formula & symmetry & case & functional & CBM depth below vacuum [eV] & observed \\
\hline
wurtzite InN & P63mc & (10-10) surface, 12.3 Å film & r²SCAN & 4.87 & InN (P63mc): electron affinity 5.8 eV \\
BaPbSn2O6 & I-42m & (100) surface, 5.8 Å film & GGA-PBE & 2.93 & - \\
ordered AlSe₀.₅S₀.₅ & R3m & free-standing 2D crystal, 3 ML & r2SCAN+D4 & 4.07 & - \\
NaLaTe₂ & R-3m & (10-10) surface, 4.0 Å slab & GGA-PBEsol & 3.86 & - \\